Simulation summary

When Al$_2$B$_3$N$_5$ (Cm) (-3% biaxial strain in the (001) plane) is calculated with DFT-PBE, the first-shell N bond distance (max.) is 1.489 Å and the ε$_⊥$ (normal to the (001) plane) is 0.817 %.